formula	space group	system	theory	remark	result
amorphous InGaZnO₄ cooled from the melt at 3 K/ps	-	O atom (bonded to 2 In and 2 Zn at 2.00 to 2.15 Å), non-defective cell, melt-quench realization 5	r²SCAN	such values missed their lab check; a learned potential made the glass	¹⁷O NMR quadrupolar coupling parameter C_Q -4.37 MHz; electric field gradient asymmetry parameter 0.53
rutile germanium(IV) oxide	-	substitutional chromium on the germanium site	HSE	this charge state isn't settled	shortest Cr–O bond length, q = +1 1.84 Å; off-center displacement of Cr (charge state +1) 0.00 Å; shortest Cr–O bond length, q = 0 1.89 Å; off-center displacement of Cr (charge state 0) 0.00 Å; shortest Cr–O bond length, q = -1 1.95 Å; off-center displacement of Cr (charge state -1) 0.00 Å
SiH3Cl adsorbed on amorphous HfO2 with 6.7 OH per nm²	-	coverage 0.84 per nm², reacted: split into SiH3 (on O) and Cl (on Hf), 1 Si-Cl bond opened	HSE06-D3//r2SCAN+rVV10	not checked against measurements; one small patch, and a learned potential made the glass; other products may be lower	ΔE_ads, reactive, from the gas phase (exothermic < 0) -1.55 eV
amorphous indium zinc oxide with an atomic In:Zn ratio of 2:1	-	In atom (with a share of the trapped electrons; neighbours O at 2.09, 2.11 and 2.18 Å; nearest metal In at 3.06 Å; 2.81 Å from the defect) at interstitial H (charge -1; as a hydroxyl; nearest metals Zn at 2.5 Å, Zn at 2.6 Å, In at 2.6 Å, In at 2.6 Å and In at 2.8 Å)	r²SCAN	a learned potential made the glass; it may ionize in a larger cell; metals trap two of the electrons, and in HSE06 such forms are almost never as stable as charge +1; includes a lasting rearrangement of the glass	additional s electron count in the atom's sphere compared with its defect-free value 0.10
TiO₂:Ba (rutile, 1 Ba_Ti + 1 V_O in 12 f.u.)	-	energetically most favorable arrangement found, no external stress, P1 space group, axes of the rutile parent cell with a ≤ b, single-domain fixed-cell response at 0 K	LDA	the same calculation in r2SCAN+rVV10 missed its lab check; the rutile cell is probably only metastable; the rutile cell is partly reconstructed; the rutile cell can't hold a distortion that may lower it; the cell is polar, so this may be a frozen ferroelectric's response; undoped rutile TiO2 comes out much too soft	orientationally averaged static dielectric constant 80.8; static dielectric constant along a 57.9; static relative permittivity along the b axis 68.0; static relative permittivity along the c axis 117
nonpolar orthorhombic Pbcn Hf₀.₅Zr₀.₅O₂ co-doped with 6.25% V on the cation sublattice and 3.12% N on the anion sublattice	-	fully relaxed, single Hf₁₅Zr₁₅V₂O₆₂N₂ SQS	r2SCAN+rVV10	not checked against measurements	relative energy with respect to the ferroelectric Pca2_1 phase 60.6 meV per formula unit
porous organosilica glass (SiCOH) with Me/Si = 2/3 (simulation cell: Si₂₇C₁₈O₄₅H₅₄)	-	one NH3 molecule, at the bottleneck in one periodic cell, closest contact 2.36 Å between H of the gas and O of the glass, opening centred 2.69 Å from the nearest atom of the undisturbed structure	rev-vdW-DF2 on r2SCAN+rVV10 geometries	not checked against measurements; the glass is a bond-switching model; the top is approximate, as no saddle converged	percolation barrier for permeation through the glass, measured from the free gas -0.26 eV; diffusion barrier (highest point on the lowest-barrier path through the glass, relative to the lowest-energy site) 0.12 eV
clean TiN(100) slab	-	N atom (bonded to 3 C; one of 2 alike) of intact adsorbed 1,3-dimethylimidazol-2-ylidene, adsorbate coverage of 0.86 per nm²	r2SCAN ΔSCF on r2SCAN+rVV10 geometries	not checked against measurements; the hole is probably overscreened in this small cell	core-level N 1s binding-energy shift (relative to N bonded to 3 C in gaseous IMe, after adding the adsorbate-free surface's work function) -1.41 eV; final-state (screening) part of the N 1s shift (relative to N bonded to 3 C in gaseous IMe, after adding the adsorbate-free surface's work function) -2.76 eV
amorphous In-Ga-Zn oxide (In:Ga:Zn = 3:1:2)	-	O atom (bonded to 1 In and 2 Ga; 2.52 Å from the defect) at interstitial H (charge +1; as a hydroxyl; nearest metals Ga at 2.7 Å, In at 2.8 Å, In at 2.8 Å, In at 2.8 Å and Zn at 2.9 Å)	HSE06 on r2SCAN geometries	such values missed their lab check; a learned potential made the glass; includes a lasting rearrangement of the glass	¹⁷O NMR quadrupolar coupling parameter C_Q 4.55 MHz
amorphous WO3 with 4.1 OH per nm² (a model of tungsten's native oxide) versus methylated amorphous SiO2 (a model of SiOCH), with 2.8 Si-CH3 and 1.4 OH per nm²	-	initial uptake of bis(ethylcyclopentadienyl)ruthenium after the inhibitor (dimethylamino)trimethylsilane (100 Pa; a layer with a one-molecule gap in each cell wherever it stays, which leaves SiOCH with none), precursor at 10 Pa	transition-state theory on rev-vdW-DF2//r2SCAN+rVV10 (no better than guessing on published processes)	this method missed its lab check on sticking probabilities; first steps on ideal surfaces, not a film's selectivity; one patch of a glass that a learned potential made; the slab may have a lower form; this approach missed its lab check on selectivity; uptake on SiOCH may be too high; uptake on oxidised W may be too low	orders of magnitude in uptake-rate ratio, oxidized W over SiOCH, at 250 °C -8.2
OH-covered Cu₂O(100) (5.6 bridging OH per nm²), a model for native Cu oxide	-	reaction TiCl4 → TiCl3* + Cl* (with one of the surface's OH pulled off it and onto the Ti, so that the unit has no bond to the surface), A = 1.43 nm² per cell	r2SCAN+rVV10	this method missed its lab check on barriers	transition-state level, with the zero of energy at the separated reactants -1.27 eV
SiBrI₃* → SiI₃* + Br* on the Si-terminated tetragonal WSi₂(112) surface	-	-	rev-vdW-DF2	not checked against measurements; an adsorbate has partly split	reaction energy for separately adsorbed reactants and products -0.34 eV
missing oxygen atom in amorphous Ga-Zn oxide with an Ga-to-Zn atomic ratio of 2:1	-	-	HSE06 (relaxed in HSE06)	a learned potential made the glass; not checked against measurements; the RPA puts such levels lower in energy	std. dev. of the charge-state transition level ε(+2/0) over sites 0.30 eV; std. dev. of ε(+2/0) across sites, each charge state taken after any hop to lower energy 0.35 eV; std. dev. over sites of the (+2/0) charge-state transition level, both charges at a fixed site 0.29 eV
Ruddlesden-Popper Ba3Sn2O7	-	stress-free, space group I4/mmm, the ideal Ruddlesden-Popper cell's axes a ≤ b	PBEsol on r2SCAN+rVV10 geometries	this method missed its lab check	electronic contribution to the permittivity along a 4.55; ion-clamped dielectric constant along b 4.55; electronic (ion-clamped) permittivity along c 4.60
clean monoclinic ZrO₂(1̄11) substrate after TiCl₄ adsorption	-	undissociated, 0.75 molecules/nm²	RPA+rSE@PBEsol//r2SCAN+rVV10	not checked against measurements	adsorption energy (negative if bound) -3.03 eV
non-crystalline In–Ga–Zn oxide with [In]:[Ga]:[Zn] = 3:2:1	-	In atom (bonded to 5 O at 2.09 to 2.21 Å), non-defective cell, melt-quench realization 2	LAK on r2SCAN geometries	such values missed their lab check, which had only other elements; a learned potential made the glass; the sign means little, as η is near 1	¹¹⁵In nuclear quadrupole coupling constant (C_Q) -243 MHz
aqueous conversion of [Y(C3H2O4)(H2O)5]⁺ (capped trigonal prismatic, singlet, ligand bound by 2 carboxyl O) to [Y(C3H2O4)(H2O)7]⁺ (square antiprismatic, singlet, ligand bound by 1 carboxyl O)	-	balanced by liquid water; ligand, in any protonation state: malonate	ωB97M-V/SMD//B3LYP-D4 with no outer waters	not checked against measurements	ΔG°(25 °C) 14.0 kJ mol⁻¹
Br⁻ formation via the gas-phase ion-pair process IrBr + e → Br⁻ + Ir⁺ + e	-	-	ωB97M-V//ωB97X-D3(BJ)	not checked against measurements; a ground state's spin is unsure	thermodynamic threshold (T = 0 K) 8.68 eV
bilayer of α-In2Se3 (fourfold side down) sliding from AbBcA BaAcB to AbBcA CbBaC stacking	-	stacking sequence read from the bottom up, capital letters denote anions	r2SCAN+rVV10	not checked against measurements; rough, as the gap is nearly or fully closed; a layer's own planes slip at some shifts, so it may keep its form only by symmetry; a change to the β form may be easier than sliding	sliding barrier (out of AbBcA BaAcB stacking) 20.86 meV per unit cell; sliding barrier per area (out of AbBcA BaAcB stacking) 1.485 meV/Å²; sliding barrier (out of AbBcA CbBaC stacking) 20.72 meV per unit cell
isolated system of one neutral chlorine atom and one neutral calcium atom	-	lowest-energy state found, zero impact parameter, as a function of c.m. collision energy	scalar-relativistic Hartree-Fock	not checked against measurements	classical turning point at 1 eV 1.840 Å; classical turning point at 3 eV 1.761 Å; classical turning point at 10 eV 1.578 Å; classical turning point at 30 eV 1.308 Å; classical turning point at 100 eV 0.973 Å; classical turning point at 300 eV 0.717 Å
Ca5Pt3	I4/mcm	r2SCAN structure	PBEsol + Boltzmann transport with a constant relaxation time	the same calculation in r2SCAN missed its lab check on Hall coefficients for a constant mean free path	ordinary Hall coefficient for B ∥ a and ω_cτ ≪ 1 at 295 K (R_H < 0 for electrons) 2.84 ×10⁻¹⁰ m³/C; low-field ordinary Hall coeff. (295 K, B ∥ c, n-type negative) 2.88 ×10⁻¹⁰ m³/C; low-field ordinary Hall constant at 295 K, averaged over field directions (positive if hole-like) 2.85 ×10⁻¹⁰ m³/C
amorphous SiO2 with 1.4 free OH per nm²	-	reaction Si* + CF3COOH(g) → Si(CF3COO)* + H* (on O) at a top Si atom (originally bonded to 4 O), 1.45 nm² cell	rev-vdW-DF2//r2SCAN+rVV10	not checked against measurements; one patch of a glass that a learned potential made; the site is in a strained three-membered ring; the surface is metastable, as it has a lower form	ΔE_rxn for the ligand-uptake step -1.40 eV
Ru at the [11̄0] Σ19 (116) symmetric tilt grain boundary in bcc Mo	-	one segregated atom for every 0.61 nm² of boundary	r²SCAN	not checked against measurements	E_seg^FS (substitutional site in bulk Mo → as-cleaved surface site, negative = bound) -1.07 eV
clean (110) facet of W	-	methoxo(methyl)bis(methylcyclopentadienyl)hafnium adsorbed on a full inhibitor layer of pyridine (bound by pyridine → C5H4N* + ½ H2; 4.7 per nm²), less one molecule per cell,, A = 1.48 nm² per cell	optB88-vdW//r2SCAN+rVV10	not checked against measurements; the reference layer relaxed to a lower form	energy of molecular adsorption, with negative values meaning bound -1.07 eV
hcp titanium	-	migration of the Zr_Ti–Vac_Ti pair, path: the lowest for long-range travel	GGA-PBEsol	a rival form or path lies close; this method missed its lab check	migration volume (positive if pressure raises the barrier) -1.0 Å^3; biaxial strain sensitivity of the activation energy for migration, (001) plane, tension positive 34 meV/%; min. dE_m/dε over orientations (uniaxial stress ∥ [100], tensile ε > 0) -9 meV/%; highest change in migration barrier per unit tensile strain over all orientations, uniaxial stress along [100] 41 meV/%
Si–N scission reaction between F⁻ and a water-solvated silicon nitride cluster (SiH(OH)₂-NHSiH₃)	-	microsolvated by 3 extra waters, 1 mol/L etchant, associative route	LC-ωPBE-D3(BJ)/SMD//B3LYP-D4	this method missed its lab check; ωB97M-V's Si-N barriers are far below those from measured etch rates	free energy of activation ΔG_act (25 °C, max. rise from reactants or any prior minimum) 67.2 kJ mol⁻¹; log₁₀(k_TST/s⁻¹) per bond (25 °C, [etchant] = 1 M) 1.0
aqueous-phase scission of the germanium–oxygen bond in Ge(OH)₃-OGe(OH)₃ (a molecular model for GeO₂) by HBr	-	3 extra explicit H2O, [preassociated etchant] = 1 M, associative mechanism	LC-ωPBE-D3(BJ)/SMD//B3LYP-D4	this method missed its lab check	complexation free energy at 25 °C (reactant complex minus separated reactants) 0.6 kJ mol⁻¹; ΔG of TS1 for Ge-Br bond formation at 25 °C with respect to the separate reactants 36.4 kJ mol⁻¹; ΔG of the first intermediate (adduct) vs. separated reactants at 25 °C 27.1 kJ mol⁻¹; relative Gibbs energy of the adduct INT2 (25 °C, separated reactants as zero) 27.2 kJ mol⁻¹; ΔG‡ for Ge-O bond cleavage via TS3 measured from the separated reactants at 25 °C 43.9 kJ mol⁻¹; Gibbs free energy change from the separated reactants to the product complex at 25 °C 23.7 kJ mol⁻¹
adsorbate-free Si(001)-(2x1)	-	band of the Sn-H stretch of SnH3 bonded to Si (the lower in wavenumber of 2 such; one mode per cell) at the reacting site after the step SnH4(g) → SnH3* + H* (at the two atoms of one dimer (bare Si and bare Si)), in-plane cell area of 2.4 nm²	rev-vdW-DF2	the product may have lower forms	mean internuclear distance r of the bonds taking part in the stretch 1.736 Å
Cd on the Al site at the 180° domain boundary on the (101̄0) plane in wurtzite AlN	-	zigzag inversion domain wall IDB*, defect charge -1, one defect in every 93 Å² of wall plane, wall held planar throughout its motion	HSE06 on r2SCAN+rVV10 geometries	not checked against measurements; uncorrected for its images' field, which can attract the wall	energy barrier for the DW to step through the point defect, easy direction of motion 3.273 eV; energy barrier for the DW to step through the point defect, hard direction of motion 3.554 eV; highest overall energy barrier for domain-wall motion past the defect in the easier direction 3.537 eV; E_a for domain-wall motion past the defect (overall, hard direction) 3.583 eV
substitutional F_O defect at the (010) 180° domain wall of Pca2_1 HfO₂	-	locally Pbca wall with tetragonal-mode reversal but no polar-layer shift, moving with O going through the metal plane, one q = +1 defect per 53 Å² of wall, located at (0.25, 0.25, 0.25) in the non-polar parent cell, 4-fold O site	PBEsol on r2SCAN+rVV10 geometries	not checked against measurements	intrinsic domain-wall motion barrier (no defect) for the same wall area 0.806 eV
an N dangling bond (backed by two Si) with added H near the interface of Si3N4 on Si(001)	-	3.1 Å into the amorphous Si3N4 from interface 1	r²SCAN	one site in one model; this method missed its lab check	nitrogen-hydrogen bond length, charge state 0 1.013 Å; harmonic ν(N-H) at charge state 0 3515 1/cm; N-H stretch wavenumber with anharmonic correction, charge 0 3360 1/cm; harmonic vibrational frequency of the N-D stretch, charge 0 2569 1/cm; N-D local vibrational mode (LVM) frequency with anharmonic correction, charge state 0 2485 1/cm
polar Pca2₁ phase of Hf₀.₅Zr₀.₅O₂ with 6.25 cat.% La and compensating vacancies on 1.56% of O sites	-	film orientation (001), biaxial strain -3%, alloy model: one Hf₁₅Zr₁₅La₂O₆₃ SQS, domain state: single, tensor axes: 1 = long axis, 3 = P direction from the fluorite reference	GGA-PBEsol	not checked against measurements	stiffness coefficient C11 407 GPa; stiffness coefficient C22 346 GPa; stiffness coefficient C33 385 GPa; stiffness coefficient C23 151 GPa; stiffness coefficient C13 150 GPa; stiffness coefficient C12 187 GPa